First-principles data

| crystal | symmetry | system | functional | remark | magnetization M [Bohr magnetons per atom] |
|---|---|---|---|---|---|
| VSe2 | - | sheet, +1% uniaxial strain along a shortest lattice vector | DFT-PBE | not the ground state; doubtful | 0.21 |
| PtMn | P4/mmm | under biaxial strain of -0.5% in the (110) plane | optB88-vdW | not the ground state | 2.18 |
| ferberite (FeWO$_{4}$) | P2/c | +0.8% uniaxial strain parallel to [001] | DFT-PBE | - | 0.67 |
| Li$_{2}$CuW$_{2}$O$_{8}$ | P-1 | -1.5% uniaxial strain parallel to [100] | DFT-PBE | - | 0.08 |